DFT results

## RhAl (CsCl prototype), Σ3 (111)[1-10] symmetric tilt grain boundary, Al on Rh site, one antisite atom per 0.61 nm²
RPBE results
remark: not checked against measurements; the fracture surfaces are metastable
Rice-Wang strengthening energy per antisite atom (positive = strengthening, negative = embrittling), antisite atom at its most stable site on either fracture surface: -0.85 eV